DFT results

non-polar orthorhombic (Pbcn) HfO2 with N on 1.56% of the anion sites and H on 1.56% of the anion sites, stress-free, Hf32O62NH cell by HSE06 on r2SCAN+rVV10 geometries (remark: not checked against measurements) → energy relative to the polar Pca21 phase 11.6 meV per formula unit
monoclinic (P21/c) HfO2 with Mg on 3.12% of the cation sites, compensating vacancies on 1.56% of the O sites and uncompensated vacancies on 1.56% of the O sites, stress-free, one quasi-random Hf31MgO62 cell by r2SCAN+rVV10 (remark: not checked against measurements) → energy relative to the polar Pca21 phase -37.7 meV per formula unit
tetragonal (P42/nmc) HfO2 with Ca on 3.12% of the cation sites and Mo on 3.12% of the cation sites, stress-free, one quasi-random Hf30CaMoO64 cell by LDA (remark: the same calculation in r2SCAN+rVV10 missed its lab check) → energy relative to the polar Pca21 phase 40.0 meV per formula unit
P21/c polymorph of ZrO2 with an overall cation-site Al occupancy of 12.5%, a compensating O-site vacancy fraction of 3.12% and the dopants ordered to fill contiguous cation planes one at a time, perpendicular to the polar polymorph's c axis, stress-free, Zr28Al4O62 cell by LDA (remark: not checked against measurements; the polar phase is strongly distorted; the monoclinic phase is strongly distorted) → energy relative to the polar Pca21 phase -12.4 meV per formula unit
tetragonal P42/nmc HfO2 with Al and Mo substituting 12.5% and 6.25% of the cations, respectively, stress-free, one quasi-random Hf26Al4Mo2O64 cell by HSE06 on r2SCAN+rVV10 geometries (remark: the same calculation in r2SCAN+rVV10 missed its lab check; the tetragonal cell is distorted, and is tetragonal only on average) → energy relative to the polar Pca21 phase -41.5 meV per formula unit
tetragonal (P42/nmc) HfO2 with Mg on 3.12% of the cation sites and Nb on 6.25% of the cation sites, stress-free, one quasi-random Hf29Nb2MgO64 cell by r2SCAN (remark: the same calculation in r2SCAN+rVV10 missed its lab check; the tetragonal cell has distorted in this method) → energy relative to the polar Pca21 phase 54.9 meV per formula unit
scandium and hydrogen co-doped monoclinic Hf0.5Zr0.5O2 (P21/c) with cation-site and anion-site dopant fractions of 3.12% and 1.56% respectively, stress-free, one quasi-random Zr16Hf15ScO63H cell by r2SCAN (remark: not checked against measurements) → energy relative to the polar Pca21 phase -57.5 meV per formula unit
K-doped m-HfO2 (P21/c), 6.25 cat% K, with 4.69% compensating O vacancies, stress-free, one quasi-random Hf30K2O61 cell by PBEsol (remark: not checked against measurements; the polar phase is strongly distorted) → energy relative to the polar Pca21 phase -48.6 meV per formula unit
Y/F co-doped Hf0.5Zr0.5O2 (antipolar o-phase, Pbca, 3.12% Y on cation sites, 1.56% F on anion sites), stress-free, one quasi-random Zr16Hf15YO63F cell by LDA (remark: not checked against measurements) → energy relative to the polar Pca21 phase -14.2 meV per formula unit
La-V co-doped m-HfO2 (P21/c), 3.12 cat% La and 3.12 cat% V, stress-free, one quasi-random Hf30LaVO64 cell by r2SCAN+rVV10 (remark: not checked against measurements) → energy relative to the polar Pca21 phase -30.5 meV per formula unit
tetragonal (P42/nmc) phase of Hf0.5Zr0.5O2 with cation-site Al on 6.25% of cation sites and anion-site Cl on 3.12% of anion sites, stress-free, one quasi-random Hf15Zr15Al2O62Cl2 cell by r2SCAN+rVV10 (remark: this method missed its lab check) → energy relative to the polar Pca21 phase 28.2 meV per formula unit
La/H co-doped ZrO2 (antipolar o-phase, Pbca, 3.12% La on cation sites, 1.56% H on anion sites), stress-free, one quasi-random Zr31LaO63H cell by PBEsol (remark: not checked against measurements) → energy relative to the polar Pca21 phase -8.3 meV per formula unit
(Ca, Ta):HfO2, antipolar orthorhombic Pbca, Ca/(all cations) = 6.25%, Ta/(all cations) = 12.5%, stress-free, one quasi-random Hf26Ta4Ca2O64 cell by PBEsol (remark: not checked against measurements) → energy relative to the polar Pca21 phase -13.4 meV per formula unit
charge-compensated Ho-doped HfO2, space group Pbcn (No. 60), 6.25% cation-site doping, 1.56% of O sites vacant, stress-free, one quasi-random Hf30Ho2O63 cell by PBEsol (remark: not checked against measurements) → energy relative to the polar Pca21 phase 86.0 meV per formula unit
m-Hf0.5Zr0.5O2 (space group P21/c) with substitutional La at 3.12% and Gd at 3.12% of cation sites plus charge-compensating vacancies at 1.56% of O sites, stress-free, one quasi-random Hf15Zr15LaGdO63 cell by r2SCAN (remark: not checked against measurements) → energy relative to the polar Pca21 phase -35.5 meV per formula unit
tetragonal (P42/nmc) ZrO2 with Ba on 3.12% of the cation sites and W on 3.12% of the cation sites, stress-free, one quasi-random Zr30BaWO64 cell by LDA (remark: the same calculation in r2SCAN+rVV10 missed its lab check) → energy relative to the polar Pca21 phase 1.1 meV per formula unit